Computed values

1. C28H2O10N28S4 (P-1): HSE06+D3 formation enthalpy 0.2 eV per atom
2. BiSc2AlTe5 (P3m1): r2SCAN+rVV10 net spin moment 0.0 Bohr magnetons per atom
3. Cs5AuSn4 (R-3): r2SCANh theoretical band gap 1.3 eV
4. Sc2Te3 (R-3c): hybrid DFT (HSE06) theoretical direct band gap 1.11 eV
5. W6Ge (C2/m), no spin: DFT (r2SCAN) V/N 17 Å³/atom
6. ScMnAu4 (P4/mmm): DFT (r2SCAN) formation enthalpy -0.6 eV per atom
7. cubic perovskite CsMgF3: DFT (r2SCAN) rigidity modulus 43 GPa, Young modulus 107 GPa
8. InAlSnO4 (P21/c): r2SCAN+rVV10 V/N 13 Å³/atom